Computed values

compound	space group	theory	remark	ΔEf [eV atom⁻¹]
NiFeCaSi2	C2, monoclinic	SevenNet-0 (machine-learned potential)	-	-0.59
Cu6Rh	Fmmm, orthorhombic	MACE-MPA-0 (machine-learned potential)	-	0.07
Ni3GeS2	P63/mmc, hexagonal	rev-vdW-DF2	-	-0.25
Mo2V	I4/mmm, tetragonal	RPA@r²SCAN	-	-0.11
Mn2CoN	P-6m2	SevenNet-0 (machine-learned potential)	-	-0.10
SO2	Fm-3m, cubic	RPA@r²SCAN	-	0.66
AsTlF6	R-3, rhombohedral	hybrid DFT (HSE06)	doubtful: it includes the strain energy of another functional's geometry	-1.90
MoOBrCl3	P1, triclinic	r²SCAN+rVV10	-	-1.28